Calculations on Zn₂SeTe [I4̄2d] with GGA-PBEsol yield a harmonic average of the effective mass of holes over crystal directions of 0.220 m_0, an arithmetic mean of the Voigt and Reuss shear moduli of 26.16 GPa, a Young's modulus E in the Hill approximation of 68.14 GPa, an elastic stiffness coefficient c11 of 79.64 GPa, an elastic stiffness coefficient c12 of 46.23 GPa and an elastic stiffness coefficient c13 of 46.51 GPa. With r²SCAN, we obtain for the neutral O interstitial in YCuAs₂ [C2/m] (relative to the pure elements, supercell of 32 atoms) an E_form of -2.0 eV.